First-principles data

Formula & Case & Theory & Remark & Minimum Mo–Mo bond length [Å] & Longest Mo–Mo bond [Å] & r(Mo_surf–Cl_ads) [Å] & Molybdenum–molybdenum bond length to the adsorbed species [Å] \\
\hline
bare Mo(110) & surface Mo atom (bonded to 10 Mo, and to Cl and Mo of the adsorbate; 0.1 Å above the adsorbate-free surface's top heavy atom) beside the adsorbed product of the step MoO2Cl* → MoO2* + Cl* (earlier: MoO2Cl2 dissociates at its bond to Cl), coverage 0.89 per nm² & r2SCAN+rVV10 & the product may have lower forms & 2.59 & 3.22 & 2.52 & 3.26 \\